Computed values

We ran HSE06 on r2SCAN geometries on an O atom (bonded to 1 In, 1 Ga and 1 Zn at 1.86 to 2.09 Å) in InGaZnO₄ with an amorphous structure (undefected host, quenched structure no. 1) (remark: such values missed their lab check; a learned potential made the glass) and found that its ¹⁷O quadrupolar coupling constant C_Q is 4.72 MHz.